First-principles data

an extra F atom in amorphous Ti37Al27C36, in one cell, at the highest saddle of the easiest endless path, with nearby atoms Al 1.73, Ti 2.01, Al 2.54 Å away, without zero-point energy / PBEsol on rescaled r²SCAN geometries (remark: not checked against measurements; a cell of the glass isn't fully settled; the settled glass's own saddles weren't calculated, which makes the barrier unsure; for H in metallic glasses such barriers are mostly above the measured ones; a learned potential made the glass) / activation energy of permeability (per atom, from F2 gas) -2.18 eV
an extra Cl atom in amorphous Mo2C, in one cell, at the highest saddle of the easiest endless path, with nearby atoms Mo 2.34, Mo 2.39, Mo 2.39, Mo 2.53, C 2.64, Mo 2.87 Å away, without zero-point energy / RPBE on rescaled r²SCAN geometries (remark: not checked against measurements; an unconverged hop may be higher; for H in metallic glasses such barriers are mostly above the measured ones; a learned potential made the glass) / activation energy of permeability (per atom, from Cl2 gas) 4.29 eV
excess chlorine atom in a-W36Si14N50, in one cell, at the highest saddle of the easiest endless path, with nearby atoms N 2.33, W 2.34, N 2.48, W 2.77, W 2.88 Å away, without zero-point energy / r2SCAN (remark: not checked against measurements; a cell of the glass isn't fully settled; the settled glass's own saddles weren't calculated, which makes the barrier unsure; for H in metallic glasses such barriers are mostly above the measured ones; a learned potential made the glass) / activation energy of permeability (per atom, from Cl2 gas) 3.35 eV / diffusion barrier 4.48 eV
excess fluorine atom in a-Ta50N32O18, one supercell, highest-energy transition state of the easiest percolating path, with Ta atoms at 2.00, 2.12 and 2.19 Å, ZPE not included / RPBE on rescaled r²SCAN geometries (remark: not checked against measurements; a cell of the glass isn't fully settled; the settled glass's own saddles weren't calculated, which makes the barrier unsure; for H in metallic glasses such barriers are mostly above the measured ones; a learned potential made the glass) / activation energy of permeability (per atom, from F2 gas) -1.29 eV / diffusion barrier 2.76 eV